Simulation summary

Compound & Case & Functional & Remark & Result \\
\hline
[Cr(H2O)6]³⁺(aq) + Cl⁻(aq) ⇌ [CrCl(H2O)5]²⁺(aq) + H2O & - & ωB97M-V/C-PCM//B3LYP-D4 with no outer waters & the same calculation in ωB97M-V/SMD missed its lab check & log10 of the binding constant at 25 °C 14.0 \\
hydroxylated monoclinic HfO2(-111), with 2.3 terminal OH and 2.3 bridging OH per nm² & reacted HF (split into F (on Hf) and H (on O)), coverage 0.76 per nm² & r2SCAN on r2SCAN+rVV10 geometries & other products may be lower & shift of the vacuum level by the adsorbate (relative to the adsorbate-free surface) -0.10 eV \\
the gas-phase reaction CrCl4 → CrCl3 + Cl & - & a collision-limit estimate on CCSD(T)//PBE0-D3(BJ) & not checked against measurements; a large T1 diagnostic & log10 of an upper bound on the high-pressure rate constant in s⁻¹ (200 °C) -8.9; log10 of an upper bound on the high-pressure rate constant in s⁻¹ (300 °C) -4.4; log10 of an upper bound on the high-pressure rate constant in s⁻¹ (400 °C) -1.2 \\
non-crystalline In–Ga–Zn oxide with [In]:[Ga]:[Zn] = 1:3:2 & Zn atom (bonded to 4 O; to 5 O without the defect; 2.21 Å from the defect) at an O vacancy holding two H (charge +2; as one H on metal and a hydroxyl; the missing O was bonded to 1 Ga and 3 Zn; nearest metals Ga at 1.7 Å, Zn at 2.1 Å, Zn at 2.2 Å, Zn at 2.7 Å and Ga at 3.0 Å) & LAK on r2SCAN geometries & such values missed their lab check; a learned potential made the glass; includes a lasting rearrangement of the glass; the sign means little, as η is near 1 & quadrupole coupling C_Q of ⁶⁷Zn 25.7 MHz \\